C16H17N3O3 in P-1 was studied in r2SCAN+rVV10, where its electron density-of-states effective mass equals 8.5 m_e, its 300 K effective density of conduction-band states NC equals 6.2e+20 per cm³, its energy separation to the next conduction band equals 0.00 eV, its effective mass of holes equals 15 m_e, its mdh* equals 6.9 m_e and its valence band effective density of states Nv at 300 K equals 4.6e+20 per cm³.